DFT results

When a Pd dopant on a Ti site (PdTi) in rutile O2Ti (charge +1, spin 1/2, about C1 symmetry, nucleus: O with 3 Ti at 1.92 to 2.03 Å, 2.74 Å from the atom with the most spin, mean of 2 alike) is calculated with DD-PBE0 on HSE06 geometries (remark: a lower, rearranged state exists), the ¹⁷O Fermi contact term is -4.83 MHz, the axial component of the ¹⁷O hyperfine tensor, (A∥ − A_iso)/2 is -5.74 MHz, the C_Q(¹⁷O) is 1.61 MHz and the Voronoi spin population of the atom is 0.033 electrons.
We ran r2SCAN on Hf migration by the vacancy mechanism in zinc-blende InP (space group F-43m) (path: the lowest for long-range travel, on In's site, paired with a vacancy of In, charge -2) and found that its migration barrier E_m is 1.60 eV.